Calculated properties

Task: estimate the DFT-r2SCAN result for Sc₂SiSe [C2/m].
Answer: a-axis lattice constant 6.664 Å, cell length b 3.845 Å, c lattice constant 6.815 Å, ρ_calc 3.962 g/cm3, average distance from each atom to its closest neighbor 2.718 Å and average bond length from Si to its 6 closest atoms 2.692 Å

Q: What does r²SCAN+rVV10 give for Ni₂Te [Cmcm] (+0.5% biaxial strain in the (010) plane)?
A: The a-axis lattice constant is 3.618 Å, the cell length b is 15.72 Å, the c lattice constant is 3.658 Å, the ρ_calc is 7.822 g/cm3, the average distance from each atom to its closest neighbor is 2.458 Å and the shortest Te–neighbor distance in the first coordination shell is 2.457 Å.